## NbRu2 [I4/mmm], on the lattice of MoRu2
r2SCAN+SOC results
electronic density of states near the Fermi level (within about 0.2 eV): 0.834 states/eV per atom
mean Fermi speed: 4.259 10⁵ m/s

## cubic GaRhNbLi [#216]
MS1 results
volume per atom: 14.1 Å3/atom